NaLuPo₂ (112̄0) surface in #166, film thickness 4.4 Å | DFT (PBEsol) | E_vac − E_VBM: 5.09 eV
MgYAl (101̄0) surface in #194, film thickness 8.7 Å | r2SCAN+SOC | vacuum work function: 3.57 eV
D019 Ni₃In (0001) surface, film thickness 8.3 Å | hybrid DFT (HSE06) (remark: doubtful: it includes the strain energy of another functional's geometry) | γ_surf: 1.11 J m⁻²
FeIr3Ga2 in P4/mmm, (101) surface, 8.5 Å film | hybrid DFT (HSE06) (remark: doubtful: it includes the strain energy of another functional's geometry) | γ_surf: 2.41 J m⁻²
Ni₃AgCu₄ in #25 | DFT-LDA | net magnetic moment μ: 0.00 μ_B/atom
Hf₂C (112̄0) surface in #166, film thickness 6.5 Å | DFT (PBEsol) (remark: doubtful: the average over energy may be far from the value at the Fermi level itself, and can even change the other way) | electronic density of states near the Fermi level (within about 0.2 eV): 0.929 states/eV per atom
Cs₅CuSb₂ in #166 | hybrid DFT (HSE06) | formation energy: -0.41 eV per atom
CdTe (0 1 0) surface in #62, film thickness 9.5 Å | sX-LDA | calculated E_gap: 1.95 eV; vs experimental value: bulk CdTe (F-43m): band gap 1.5 eV (bulk)
Ga2BP3 in P3m1, neutral Ga vacancy (site 4 of 4), 48-atom cell, from the pure elements | MS1 (remark: doubtful: it includes the strain energy of another functional's geometry) | formation energy: 3.64 eV
Zr₂GaN (112̄0) surface in #160, film thickness 4.8 Å | r2SCAN+SOC | electronic density of states near the Fermi level (within about 0.2 eV): 0.636 states/eV per atom
KBr₃ in #166, neutral Br vacancy (4-fold site), calculated in a cell of 32 atoms | DFT (PBEsol) | calculated largest energy gap near the Fermi level: 1.154 eV | calculated energy gap between occupied and unoccupied states: 0.710 eV
SrAg₃Al₂ in #191, substitutional In on the Ag site, on 1 of 18 sublattice sites | DFT (PBEsol) | electronic density of states near the Fermi level (within about 0.4 eV): 0.433 states/eV per atom